Calculated properties

amorphous HfO2 film surface with an areal OH density of 6.7/nm², reaction C3H3N2* + H* → imidazole at a full inhibitor layer of imidazole (bound by imidazole + OH* → C3H3N2* + H2O; 3.3 per nm²), 1.19 nm² supercell by rev-vdW-DF2//r²SCAN+rVV10 (remark: r2SCAN+rVV10 missed its lab check on layers' densities and losses; one patch of a glass that a learned potential made; other bonds change too) → reaction energy (to the adsorbed products) -0.28 eV, reaction energy (to the separated products) 1.62 eV, desorption energy of the gaseous product 1.90 eV
amorphous WO3 with 4.1 OH per nm² (a model of tungsten's native oxide), carrying the product of O-H* + MoCp2H2 → O-MoH2(C5H5)* + CpH, reaction MoH2(C5H5)* + H2 → MoH3(C5H5)* + H* (with that H on an atom that held the fragment), 1.46 nm² supercell by optB88-vdW//r²SCAN+rVV10 (remark: not checked against measurements; its electronic state is in doubt; one patch of a glass that a learned potential made) → reaction energy (from the separated reactants to the adsorbed products, with the surface annealed) -0.19 eV
clean TiN(100), reaction ZrCp(NMe2)3 → C11H22N3Zr* + H* (by C-H scission, with the H going to the surface's N; ZrCp(NMe2)3 = (cyclopentadienyl)tris(dimethylamido)zirconium), 1.16 nm² supercell by optB88-vdW//r²SCAN+rVV10 (remark: not checked against measurements) → reaction energy (from the separated reactants to the adsorbed products, with the surface annealed) -1.14 eV
Si(100)-(2×1), with one H on each dimer atom, carrying the product of Ru(dmbd)(CO)3 → Ru(dmbd)(CO)2* + CO, reaction Ru(dmbd)(CO)2* + H2 → RuH(CO)2(dmbd·H)* (and then RuC8H12O2 leaves to the gas), 1.18 nm² supercell by rev-vdW-DF2//r²SCAN+rVV10 (remark: not checked against measurements) → reaction energy (from the separated reactants to the adsorbed products) 0.19 eV, reaction energy (from the separated reactants to the separated products) 0.57 eV, desorption energy of the gaseous product 0.38 eV
Cu (111), bare, reaction Al(iBu)3 → Al(iBu)2* + iBu* (Al(iBu)3 = triisobutylaluminium), 1.48 nm² supercell by rev-vdW-DF2//r²SCAN+rVV10 (remark: not checked against measurements) → reaction energy (from the separated reactants to the adsorbed products) -1.35 eV
amorphous MoO3 with 4.1 OH per nm² (a model of molybdenum's native oxide), carrying the product of O-H* + Ru(tmm)(CO)3 → O-Ru(CO)3(tmm·H)*, reaction Ru(CO)3(tmm·H)* + H2 → RuH(CO)3(tmm·H)* + H* (with that H on an atom that held the fragment), 1.46 nm² supercell by HSE06-D3(BJ)//r²SCAN+rVV10 (remark: not checked against measurements; its electronic state is in doubt; one patch of a glass that a learned potential made; the path was followed in a higher electronic state) → reaction energy (from the separated reactants to the adsorbed products) 0.39 eV
Ru (0001), bare, reaction Hf(NMe2)4 → C8H23HfN4* + H* (by C-H scission; Hf(NMe2)4 = tetrakis(dimethylamido)hafnium) at a full inhibitor layer of butyl(dimethylamino)dimethylsilane (bound by SiMe2(nBu)(NMe2) → SiC8H20N* + ½ H2; 1.9 per nm²), less one molecule per cell,, 1.57 nm² supercell by r²SCAN+rVV10 (remark: not checked against measurements; no path to this product was searched; the inhibitors move aside, over an unknown barrier) → reaction energy (from the separated reactants to the adsorbed products) -2.88 eV
amorphous SiO2 film surface with an areal OH density of 4.1/nm², reaction O-H* + Y(MeCp)3 → O-Y(MeCp)2* + MeCpH (Y(MeCp)3 = tris(methylcyclopentadienyl)yttrium) at a full inhibitor layer of (dimethylamino)trimethylsilane (bound by SiMe3(NMe2) + H* → SiC3H9* + C2H7N; 2.8 per nm²), 1.45 nm² supercell by rev-vdW-DF2//r²SCAN+rVV10 (remark: not checked against measurements; a product has no bond to the surface, and might desorb; a spectator ligand has slipped on or left its metal; one patch of a glass that a learned potential made; other bonds change too; the slab has a lower form) → reaction energy (from the separated reactants to the adsorbed products) 2.00 eV, reaction energy (from the separated reactants to the separated products) 2.35 eV